{"compound": "MgAlIO₆", "space_group": "P3̄1c", "method": "DFT (r2SCAN)", "formation energy [eV per atom]": -1.78}
{"compound": "Zr₆AgBi₂", "space_group": "P6̄2m", "method": "DFT (r2SCAN)", "shear modulus [GPa]": 51.3, "Young's modulus [GPa]": 133, "Poisson ratio": 0.30, "density [g/cm³]": 8.56, "hydrostatic bulk modulus [GPa]": 108, "universal anisotropy index": 0.29}
{"compound": "Sr₄Ta₂O₉", "space_group": "P2₁/c", "method": "DFT (r2SCAN)", "electrons per atom (filled shells, Ta 5d)": 2.4, "band centre from the valence band top (filled shells, Ta 5d) [eV]": -3.12, "electrons per atom (filled shells, O 2p)": 5.1, "band centre from the valence band top (filled shells, O 2p) [eV]": -1.67}
{"compound": "C₃H₈NNaO₆S", "space_group": "P2₁/c", "method": "r2SCAN+rVV10", "electrons per atom (filled shells, H 1s)": 0.5, "band centre from the valence band top (filled shells, H 1s) [eV]": -6.09, "electrons per atom (filled shells, S 3p)": 1.5, "band centre from the valence band top (filled shells, S 3p) [eV]": -6.41}
{"compound": "Tl₂SiS₃", "space_group": "P1̄", "method": "r2SCAN+rVV10", "mean Bader basin volume (Tl) [Å³]": 30.0, "mean Bader basin volume (Si) [Å³]": 5.7, "mean Bader basin volume (S) [Å³]": 29.7}
{"compound": "Ca₂Ag₄ZnGa₃", "space_group": "P4̄m2", "method": "DFT (r2SCAN)", "remark": "elastically unstable", "density [g/cm³]": 6.39}
{"compound": "KAg2GeF8", "space_group": "P-1", "method": "DFT (r2SCAN)", "mean Bader basin volume (K) [Å³]": 18.6, "mean Bader basin volume (Ag) [Å³]": 18.8, "mean Bader basin volume (Ge) [Å³]": 5.5, "mean Bader basin volume (F) [Å³]": 13.9}
{"compound": "SbOF₃", "space_group": "P2₁/c", "method": "r2SCAN+rVV10 shifted to the HSE06 gap", "refractive index at 589 nm (at 54° from c)": 1.61, "refractive index at 589 nm (along b)": 1.63, "refractive index at 589 nm (at 11° from a)": 1.69}